First-principles data

rev-vdW-DF2 predicts that CO2 on Al-terminated NiAl(100) has a shortest O-Al distance (adsorbate O, surface Al) of 1.88 Å, a shortest C-Al distance (adsorbate C, surface Al) of 2.02 Å and an oxygen–carbon bond length in the adsorbate of 1.31 Å.
rev-vdW-DF2 predicts that CH3OH adsorbed on the Al/Cu-terminated (101) surface of θ-CuAl2 has a shortest O-Al distance (adsorbate O, surface Al) of 2.00 Å, a longest C–H bond in the adsorbed species of 1.10 Å, a carbon–oxygen bond length in the adsorbate of 1.46 Å and an oxygen–hydrogen bond length in the adsorbate of 1.00 Å.